First-principles data

1. O vacancy near the amorphous Al2O3/amorphous SiO2 interface, 0.5 Å into the amorphous SiO2 from interface 1: r2SCAN (remark: one site in one model; a metastable level in HSE06; includes a wider rearrangement of the stack; the same calculation in HSE06 missed its lab check) (+2/+1) charge transition level above the a-Al2O3 VBM 2.43 eV
2. V_Si near the Al2O3/4H-SiC(0001) interface, 5.9 Å into the 4H-SiC from interface 1, the Si face, (0001), of 4H-SiC against Al2O3, at a site bonded to 4 C: HSE06 (remark: one site in one model; the defect moves or rebonds away from this site; this method missed its lab check) (+1/0) charge transition level above the a-Al2O3 VBM 3.53 eV, trap level (+1/0) below E_C of a-Al2O3 1.91 eV, thermodynamic charge-state transition energy (0/-1) measured from the valence band top of 4H-SiC 2.07 eV, ε(0/-1) relative to the conduction band minimum of 4H-SiC, measured downward 1.07 eV, (0/-1) charge transition level above the a-Al2O3 VBM 3.56 eV, trap level (0/-1) below E_C of a-Al2O3 1.87 eV